Calculated properties

When the reaction Mo(CH3NCH2)(N(CH3)2)3* → Mo(N(CH3)2)3* + CH3NCH2* on Mo(321) is calculated with harmonic transition-state theory on optB88-vdW//rev-vdW-DF2 (remark: the same calculation in rev-vdW-DF2 missed its lab check on barriers), the lg(k_fwd/s⁻¹) at 200 °C is 8.3, the lg(k_fwd/s⁻¹) at 300 °C is 8.9, the lg(k_fwd/s⁻¹) at 400 °C is 9.4 and the log10 of the reverse rate coefficient in s⁻¹ per surface site at 300 °C, for unit coverages of the reacting species is -5.6.